cubic NiTi₂ (Fd3̄m), titanium-site silver (6-fold site), 1 in 16; r2SCAN; lattice constant a 11.25 Å; mean distance from the doped site to its 6 nearest neighbours 2.557 Å; change in volume per atom 0.176 %
rhombohedral Zn₄Mg₃Se₇ (R3m), zinc-site aluminum (site 3 of 4), 25% Al; r2SCAN; lattice constant a 4.161 Å; lattice constant c 69.11 Å; mean distance from the doped site to its 4 nearest neighbours 2.471 Å; change in volume per atom 1.983 %
orthorhombic SnPd₂SrAs (Cmme), arsenic-site lead, 1 in 6; r2SCAN; lattice constant a 6.622 Å; lattice constant b 6.667 Å; lattice constant c 10.11 Å; mean distance from the doped site to its 4 nearest neighbours 2.765 Å; change in volume per atom 1.801 %
monoclinic Ni₂ZrHf₂Si₃ (C2/m); r2SCAN; lattice constant a 9.832 Å; lattice constant b 3.839 Å; lattice constant c 12.90 Å
tetragonal In₃CuAg₁₂ (P4/mmm); r2SCAN; lattice constant a 4.218 Å; lattice constant c 15.95 Å
monoclinic NbHfLaN₃ (P2₁/m); r2SCAN; lattice constant a 5.754 Å; lattice constant b 3.313 Å; lattice constant c 8.579 Å
orthorhombic SnAlCuSe₄ (Imma), copper-site mercury, 1 in 4; r2SCAN; lattice constant a 7.630 Å; lattice constant b 7.738 Å; lattice constant c 10.96 Å; mean distance from the doped site to its 4 nearest neighbours 2.619 Å; change in volume per atom 3.483 %
trigonal Pd₂Co₄Fe₂Mn (P3m1); PBEsol; lattice constant a 2.552 Å; lattice constant c 18.55 Å
SiSn (P-3m1); r2SCAN; lattice constant a 4.244 Å; lattice constant c 13.92 Å
PuPt2 (Fd-3m), Ti substituting for Pu, 1 in 8; PBEsol; lattice constant a 7.565 Å; mean distance from the doped site to its 16 nearest neighbours 3.144 Å; change in volume per atom -1.397 %
rhombohedral Eu₃B₂O₆ (R3̄c), boron-site beryllium, 1 in 8; PBEsol; lattice constant a 8.942 Å; lattice constant c 12.19 Å; mean distance from the doped site to its 3 nearest neighbours 1.555 Å; change in volume per atom -0.500 %
stannite Cu2CdSiTe4 (I-42m), Co substituting for Cu, 1 in 8; r2SCAN; lattice constant a 6.158 Å; lattice constant c 11.83 Å; mean distance from the doped site to its 4 nearest neighbours 2.556 Å; change in volume per atom 0.144 %